DFT results

At the r2SCAN+rVV10 level, O4VZr (space group P2/c) shows a density of 5.52 g/cm³, an energy above competing phases of 4 meV/atom and a cohesive energy of 6.94 eV/atom. At the DFT (r2SCAN) level, CaLaMgO6Ta (space group Pc) shows a density of 6.47 g/cm³, an energy above competing phases of -23 meV/atom and a cohesive energy of 6.67 eV/atom. According to r2SCAN+rVV10, CuC2H4SI (space group P4/n) has a density of 3.33 g/cm³, an energy above competing phases of 51 meV/atom and a cohesive energy of 3.87 eV/atom. According to r2SCAN+rVV10, GaLiPo2 (space group I-42d) has a density of 6.34 g/cm³, an energy above competing phases of 18 meV/atom and a cohesive energy of 2.87 eV/atom. At the r2SCAN+U level, BiCo8F4O16P3 (space group P1) shows a density of 4.90 g/cm³ and an energy above competing phases of 107 meV/atom. At the DFT-PBEsol level, SbScZr2 (space group P4_2/mmc) shows a density of 6.78 g/cm³, an energy above competing phases of 114 meV/atom and a states at Fermi level of 1.02 per eV per atom. At the r2SCAN+U level, Ba2O11V3Y (space group P2_1/c) shows a density of 4.48 g/cm³ and an energy above competing phases of 8 meV/atom. Experiment gives Cu2Se4SiZn (Pmn21) a density of 5.242 g/cm³ (wurtz-stannite, 300 K, X-ray). At the DFT (r2SCAN) level, Cu2Se4SiZn (space group Pmn2_1) shows a density of 5.27 g/cm³, an energy above competing phases of 4 meV/atom and a cohesive energy of 3.49 eV/atom. According to DFT (r2SCAN), GeHfZn2 (space group P4/mmm) has a density of 9.88 g/cm³, an energy above competing phases of 36 meV/atom, a cohesive energy of 3.62 eV/atom and a states at Fermi level of 0.34 per eV per atom. According to r2SCAN+rVV10, Sr4Bi2O (space group I4mm) has a density of 5.95 g/cm³, an energy above competing phases of -72 meV/atom and a cohesive energy of 3.97 eV/atom. According to r2SCAN+rVV10, GePrSn (space group Cmcm) has a density of 7.08 g/cm³, an energy above competing phases of 5 meV/atom and a states at Fermi level of 0.43 per eV per atom. According to r2SCAN+rVV10, L12 LaSn3 (space group Pm-3m) has a density of 7.55 g/cm³, an energy above competing phases of -9 meV/atom, a cohesive energy of 4.27 eV/atom and a states at Fermi level of 0.70 per eV per atom. At the DFT (r2SCAN) level, ordered HgSe0.25S0.75 (space group Pmn2_1) shows a density of 7.54 g/cm³, an energy above competing phases of 28 meV/atom and a cohesive energy of 1.87 eV/atom. According to DFT (r2SCAN), BNd3O9W (space group P6_3) has a density of 7.05 g/cm³ and an energy above competing phases of -24 meV/atom. According to DFT (r2SCAN), As3Ge3K (space group Pnma) has a density of 4.25 g/cm³, an energy above competing phases of 18 meV/atom and a cohesive energy of 3.26 eV/atom. At the DFT (r2SCAN) level, Ga2Mn5Sn (space group I4/mmm) shows a density of 7.27 g/cm³, an energy above competing phases of 9 meV/atom, a cohesive energy of 3.27 eV/atom and a states at Fermi level of 0.54 per eV per atom. According to r2SCAN+rVV10, Ag2GeHgTe4 (space group I-4) has a density of 6.55 g/cm³, an energy above competing phases of 7 meV/atom and a cohesive energy of 2.73 eV/atom. According to DFT (r2SCAN), Al2Ni (space group Fm-3m) has a density of 4.17 g/cm³, an energy above competing phases of 89 meV/atom, a cohesive energy of 4.39 eV/atom and a states at Fermi level of 0.42 per eV per atom. According to hybrid DFT (HSE06), Ag4In4SnTe16Zn7 (space group I-4) has a density of 5.61 g/cm³ and an energy above competing phases of 43 meV/atom. According to DFT (r2SCAN), CPZr3 (space group Cmcm) has a density of 6.31 g/cm³, an energy above competing phases of -37 meV/atom, a cohesive energy of 6.78 eV/atom and a states at Fermi level of 0.38 per eV per atom. According to DFT (r2SCAN), LaPdCd2 (space group Cmcm) has a density of 8.40 g/cm³, an energy above competing phases of -54 meV/atom, a cohesive energy of 3.18 eV/atom and a states at Fermi level of 0.41 per eV per atom. According to DFT (r2SCAN), N6Ti5Zn (space group C2/m) has a density of 5.64 g/cm³, an energy above competing phases of 56 meV/atom, a cohesive energy of 6.08 eV/atom and a states at Fermi level of 0.36 per eV per atom. At the DFT (r2SCAN) level, Cu2In2MgS5 (space group Cm) shows a density of 4.18 g/cm³, an energy above competing phases of 23 meV/atom and a cohesive energy of 3.73 eV/atom. At the DFT (r2SCAN) level, CuMg2Zr (space group P4/mmm) shows a density of 4.48 g/cm³, an energy above competing phases of 108 meV/atom, a cohesive energy of 3.24 eV/atom and a states at Fermi level of 0.62 per eV per atom. According to DFT (r2SCAN), CaCo4CsP4 (space group P4/mmm) has a density of 5.03 g/cm³, an energy above competing phases of 22 meV/atom, a cohesive energy of 4.21 eV/atom and a states at Fermi level of 0.45 per eV per atom. According to DFT (r2SCAN), B36Nb18STa9 (space group Imm2) (no spin) has a density of 9.14 g/cm³, a cohesive energy of 7.14 eV/atom and a states at Fermi level of 0.287 per eV per atom. At the DFT (r2SCAN) level, NZnZr2 (space group P6_3/mmc) shows a density of 6.67 g/cm³, an energy above competing phases of 112 meV/atom, a cohesive energy of 5.47 eV/atom and a states at Fermi level of 0.39 per eV per atom. According to DFT (r2SCAN), As24N8Sn16WZn15 (space group P1) has a density of 5.92 g/cm³, an energy above competing phases of 164 meV/atom, a cohesive energy of 3.05 eV/atom and a states at Fermi level of 0.07 per eV per atom. According to DFT (r2SCAN), Ag3PbP7 (space group P21/m) has a density of 5.38 g/cm³, an energy above competing phases of 14 meV/atom and a cohesive energy of 3.25 eV/atom. At the r2SCAN+rVV10 level, ordered Mg0.4Cd0.2Zn0.4Se (space group Imm2) shows a density of 4.57 g/cm³, an energy above competing phases of 21 meV/atom and a cohesive energy of 3.23 eV/atom. At the DFT (r2SCAN) level, CuTe4Y5 (space group I4/m) shows a density of 5.94 g/cm³, an energy above competing phases of 35 meV/atom, a cohesive energy of 4.65 eV/atom and a states at Fermi level of 0.32 per eV per atom. According to DFT (r2SCAN), ScB4 (space group P4/mbm) has a density of 3.12 g/cm³, an energy above competing phases of 24 meV/atom, a cohesive energy of 6.29 eV/atom and a states at Fermi level of 0.11 per eV per atom.